DFT results

α-PbO2-type TiO2 with 1 In for Ti and 1 P for Ti in 16 formula units, lowest arrangement found, stress-free by r²SCAN+rVV10 (remark: this method missed its lab check; these methods wrongly put other TiO2 phases below rutile; the α-PbO2-type cell's phonons weren't tested) → energy relative to rutile -38.9 meV per formula unit
anatase-type TiO<sub>2</sub> with 4 substitutional P and 1 vacancy, all on the Ti sublattice, per 12-formula-unit cell, lowest arrangement found, stress-free by PBEsol (remark: the same calculation in r2SCAN+rVV10 missed its lab check; the rutile cell is partly reconstructed; the anatase cell is partly reconstructed; these methods wrongly put other TiO2 phases below rutile) → energy relative to rutile 77.8 meV per formula unit
lutetium-doped TiO<sub>2</sub> anatase with interstitial hydrogen (1 Lu in place of Ti and 1 H_int in 16 formula units), lowest arrangement found, stress-free by HSE06 on r²SCAN+rVV10 geometries (remark: the same calculation in r2SCAN+rVV10 missed its lab check; the rutile cell can't hold a distortion that may lower it; these methods wrongly put other TiO2 phases below rutile) → energy relative to rutile -79.8 meV per formula unit